Computed values

| crystal | space group | system | method | total magnetic moment per atom [μ_B/atom] |
|---|---|---|---|---|
| Ag2Cr3NbS8 | R-3m | spins parallel | r²SCAN-L | 0.64 |
| Nb3TiS4Se4 | P3m1 | 3 GPa | HSE06+D3(BJ) | 0.22 |
| Pd8Mn | I4/mmm | -1% isotropic strain within the (110) plane | HSE12 | 0.81 |
| C6H12CuN2O8 | P-1 | - | HSE06+D3(BJ) | 0.03 |